DFT results

DFT-PBEsol run on clean Si(001)-2×1, band of the rock of SiH2 bonded to C and Ge (mixed with the rock of CH3 bonded to Si; one mode per cell) at the reacting site after the step SiH3CH3(g) → SiH2CH3* + H* (at neighbouring atoms of two dimers in one row (bare Si and bare Ge)), 2.4 nm² cell (remark: the product may have lower forms) finished: harmonic frequency ω = 420 1/cm
DFT-r2SCAN run on beta-silicon nitride, P on the Si site paired with Ti on the Si site, charge 0, C1 symmetry, local vibrational mode: the only one, mainly a stretch of N-P (remark: may lie within the host's longitudinal optical band) finished: harmonic frequency ω = 1162 1/cm, harmonic wavenumber after ¹⁴N → ¹⁵N isotope substitution at an N site 1.58 Å from the defect P atom = 1136 1/cm
DFT-PBEsol run on aminated monoclinic HfO2(001), with 3.8 bridging NH2 and 3.8 bridging OH per nm², band of the twist of NH2 bonded to two Hf (mixed with the wag of NH2 bonded to two Hf; 4 modes per cell), 1.1 nm² cell (remark: such values missed their lab check in r2SCAN+rVV10) finished: intensity-weighted mean harmonic frequency = 666 1/cm
rev-vdW-DF2 run on OH-terminated amorphous SiO2 (4.1 OH nm⁻²), band of the O-H stretch of OH bonded to Si (one mode per cell) at the reacting site after the step O-H* + SiH3(NiPr2) → O-SiH3* + HNiPr2, 1.5 nm² cell (remark: such values missed their lab check in r2SCAN+rVV10; one small patch, and a learned potential made the glass; the product may have lower forms) finished: harmonic frequency ω = 3598 1/cm
DFT-r2SCAN run on alpha-aluminium oxide (space group R-3c), C on the O site paired with Ca on the Al site, charge +1, C1 symmetry, local vibrational mode: the 2nd highest of 2 (remark: its lab check passed, but had no case like this) finished: harmonic frequency ω = 938 1/cm, harmonic mode frequency ω (80-site supercell, Brillouin zone sampled at one point) = 963 1/cm, harmonic wavenumber ν̃ with the defect's carbon-12 atom replaced by carbon-13 = 919 1/cm, ω_harm (¹⁶O→¹⁸O, one O at 1.50 Å from defect C) = 926 1/cm